Computed values

ωB97X-D3(BJ) gives gaseous BH(AsH3)⁻ (doublet, rearranged, anion of: (arsine)hydridoboron) a shortest B–H distance of 1.208 Å and a r(B-As) of 2.029 Å.

ωB97X-D3(BJ) gives gaseous BH3(OMe2)⁻ (doublet, in loosely held pieces, anion of: (dimethyl ether)trihydridoboron) (remark: the ion is at best metastable) a shortest B–H distance of 1.214 Å and a r(B-O) of 4.463 Å.